Computed values

[HSE06] tetragonal YNbSi [I4/mmm], (001) surface, 15.5 Å thick film: computed band-gap energy = 0.0 eV
[HISS] GaSe2 [P-1], sheet, 2 layers: computed band-gap energy = 1.9 eV
[PBEsol] trigonal Rb2AgRhCl6 [P-3m1]: computed band-gap energy = 1.3 eV
[WC] trigonal Fe2Co2PtNi [P-3m1]: computed band-gap energy = 0.0 eV
[PBEsol+DMFT] orthorhombic Co2MgSi [Immm]: computed band-gap energy = 0.0 eV
[HSE06] orthorhombic Pd3Bi [Pmma], (100) surface, 7.0 Å thick film: computed band-gap energy = 0.0 eV
[HSE06] monoclinic Hf2NiSi2 [C2/m], (010) surface, 7.7 Å thick film: computed band-gap energy = 0.0 eV
[HISS] Sr2Sc2O5 [C2/m], (010) surface, 8.2 Å film: computed band-gap energy = 4.7 eV
[GW (G0W0 from r2SCAN)] MgBeSnPbAs4 [I-4]: computed band-gap energy = 0.8 eV
[HSE06] hexagonal Mg2IrAl3 [P63/mmc], (10-10) surface, 13.6 Å thick film: computed band-gap energy = 0.0 eV
[r2SCAN+SOC] hexagonal Rh3Cu [P-6m2], (11-20) surface, 8.0 Å thick film: computed band-gap energy = 0.0 eV
[v2-sregTM] tetragonal AgCu2Al4 [I4mm], (100) surface, 4.1 Å thick film: computed band-gap energy = 0.0 eV